Calculated properties

[HSE06 on r²SCAN geometries] amorphous Ga-Zn oxide (Ga:Zn = 2:1), Ga atom (bonded to 4 O; 4.00 Å from the defect) at interstitial H (charge +1; as a hydroxyl; nearest metals Ga at 2.3 Å, Zn at 2.6 Å, Zn at 2.6 Å, Ga at 3.0 Å and Zn at 3.3 Å) (remark: such values missed their lab check; a learned potential made the glass): quadrupole coupling C_Q of ⁷¹Ga = -16.3 MHz
[HSE06 on r²SCAN geometries] a-Ga-Zn-O (cation ratio Ga:Zn = 5:1), Ga atom (bonded to 4 O at 1.85 to 1.89 Å), defect-free, quenched sample 6 (remark: such values missed their lab check; a learned potential made the glass; the sign means little, as η is near 1): quadrupole coupling C_Q of ⁷¹Ga = -16.1 MHz
[HSE06 on r²SCAN geometries] a-In-Ga-O (cation ratio In:Ga = 1:5), Ga atom (bonded to 5 O; 3.00 Å from the defect) at interstitial H (charge -1; as H on metal; nearest metals Ga at 1.6 Å, Ga at 2.1 Å, In at 2.9 Å, Ga at 3.0 Å and Ga at 3.0 Å) (remark: such values missed their lab check; a learned potential made the glass; usually not the lowest form at this charge): quadrupole coupling C_Q of ⁷¹Ga = -12.3 MHz
[LAK on r²SCAN geometries] amorphous Ga2O3, Ga atom (bonded to 5 O; 2.93 Å from the defect) at interstitial H (charge -1; as H on metal; nearest metals Ga at 1.6 Å, Ga at 1.8 Å, Ga at 2.8 Å, Ga at 2.9 Å and Ga at 3.0 Å) (remark: such values missed their lab check; a learned potential made the glass; usually not the lowest form at this charge): quadrupole coupling C_Q of ⁷¹Ga = 28.6 MHz
[HSE06 on r²SCAN geometries] a-In-Ga-O (cation ratio In:Ga = 2:1), Ga atom (neighbours O at 1.90, 1.90, 1.90 and 1.95 Å; H at 1.72 Å; nearest metal Ga at 2.98 Å; 1.72 Å from the defect) at interstitial H (charge -1; as H on metal; nearest metals Ga at 1.7 Å, In at 1.9 Å, In at 2.9 Å, In at 3.2 Å and Ga at 3.6 Å) (remark: such values missed their lab check; a learned potential made the glass; usually not the lowest form at this charge): quadrupole coupling C_Q of ⁷¹Ga = 11.0 MHz, field-gradient asymmetry η = 0.77
[LAK on r²SCAN geometries] low-density amorphous structure of InGaZnO4 at 4.75 grams per cubic centimetre, Ga atom (bonded to 4 O; 1.68 Å from the defect) at an O vacancy (charge +2; the missing O was bonded to 2 Ga and 2 Zn; nearest metals Ga at 1.7 Å, Zn at 2.1 Å, Ga at 2.5 Å, Zn at 2.7 Å and Ga at 3.1 Å) (remark: such values missed their lab check; a learned potential made the glass; includes a lasting rearrangement of the glass): quadrupole coupling C_Q of ⁷¹Ga = 15.9 MHz
[HSE06 on r²SCAN geometries] amorphous In-Ga-Zn oxide (In:Ga:Zn = 1:2:1), Ga atom (bonded to 5 O; 2.96 Å from the defect) at an O vacancy holding two H (charge 0; as two H on metals; the missing O was bonded to 2 In, 1 Ga and 1 Zn; nearest metals Zn at 2.1 Å, In at 2.2 Å, Ga at 2.3 Å, In at 2.4 Å and In at 3.3 Å) (remark: such values missed their lab check; a learned potential made the glass; the sign means little, as η is near 1): quadrupole coupling C_Q of ⁷¹Ga = 14.7 MHz
[HSE06 on r²SCAN geometries] non-crystalline In–Ga–Zn oxide with [In]:[Ga]:[Zn] = 2:3:1, Ga atom (with a share of the trapped electrons; neighbours O at 1.87, 1.89 and 1.91 Å; nearest metal In at 2.62 Å; 1.72 Å from the defect) at an O vacancy holding one H (charge -1; as H on metal; the missing O was bonded to 1 In and 2 Ga; nearest metals Ga at 1.7 Å, In at 1.8 Å, Ga at 2.1 Å, Ga at 3.0 Å and Ga at 3.5 Å) (remark: such values missed their lab check; a learned potential made the glass; the structure isn't a minimum in HSE06; metals trap two of the electrons, and in HSE06 such forms are almost never as stable as charge +1; includes a lasting rearrangement of the glass): quadrupole coupling C_Q of ⁷¹Ga = -14.1 MHz, field-gradient asymmetry η = 0.17
[HSE06 on r²SCAN geometries] non-crystalline In–Ga–Zn oxide with [In]:[Ga]:[Zn] = 3:2:1, Ga atom (bonded to 4 O; 3.89 Å from the defect) at an O vacancy (charge 0; the missing O was bonded to 1 In, 1 Ga and 2 Zn; nearest metals In at 1.7 Å, Zn at 1.9 Å, Zn at 2.2 Å, Ga at 2.6 Å and In at 3.6 Å) (remark: such values missed their lab check; a learned potential made the glass; includes a lasting rearrangement of the glass): quadrupole coupling C_Q of ⁷¹Ga = 13.6 MHz
[DFT (r2SCAN)] non-crystalline In–Ga–Zn oxide with [In]:[Ga]:[Zn] = 1:4:1, Ga atom (bonded to 5 O; 3.34 Å from the defect) at an O vacancy holding one H (charge -1; as H on metal; the missing O was bonded to 1 In and 2 Ga; nearest metals In at 1.8 Å, Ga at 1.8 Å, Ga at 2.4 Å, Ga at 3.2 Å and Ga at 3.3 Å) (remark: such values missed their lab check; a learned potential made the glass; metals trap two of the electrons, and in HSE06 such forms are almost never as stable as charge +1; the sign means little, as η is near 1): quadrupole coupling C_Q of ⁷¹Ga = -4.4 MHz, field-gradient asymmetry η = 0.95
[HSE06 on r²SCAN geometries] non-crystalline In–Ga–Zn oxide with [In]:[Ga]:[Zn] = 2:1:1, Ga atom (bonded to 4 O; to 5 O without the defect; 2.20 Å from the defect) at an O vacancy holding one H (charge +1; as H on metal; the missing O was bonded to 1 In and 2 Ga; nearest metals Ga at 1.7 Å, Ga at 2.2 Å, In at 2.3 Å, In at 3.0 Å and Zn at 3.4 Å) (remark: such values missed their lab check; a learned potential made the glass): quadrupole coupling C_Q of ⁷¹Ga = 28.4 MHz
[HSE06 on r²SCAN geometries] amorphous Ga-Zn oxide (Ga:Zn = 1:1), Ga atom (bonded to 4 O at 1.81 to 1.99 Å), defect-free, quenched sample 4 (remark: such values missed their lab check; a learned potential made the glass): quadrupole coupling C_Q of ⁷¹Ga = 30.5 MHz